{"formula": "InGaZnO₄ in a low-density amorphous state at 4.75 g/cm³", "case": "O atom (bonded to 2 Ga and 1 Zn; 2.94 Å from the defect) at an O vacancy holding two H (charge 0; as two H on metals; the missing O was bonded to 1 In, 1 Ga and 1 Zn; nearest metals Ga at 2.0 Å, Zn at 2.2 Å, In at 2.2 Å, Ga at 3.0 Å and Zn at 3.7 Å)", "xc": "r2SCAN meta-GGA", "remark": "not checked against measurements; a learned potential made the glass; with the core hole its sign may differ", "initial-state O 1s core-level binding energy shift relative to the O average in the defect-free film [eV]": 0.19, "O 1s binding energy shift without final-state effects, relative to the same atom in the absence of the defect [eV]": -0.05}